* SiO2(10-10) α-quartz surface bearing 7.6 vicinal silanols/nm², reaction O-H* + InMe3 → O-InMe2* + CH4 (first ligand exchange), cell cross-section 1.31 nm² parallel to the surface: transition-state theory on rev-vdW-DF2//r²SCAN+rVV10 (remark: r2SCAN+rVV10 missed its lab check on barriers) log10[k(300 °C)/s⁻¹], starting from the adsorbed state 10.5, log10[k(400 °C)/s⁻¹], starting from the adsorbed state 10.7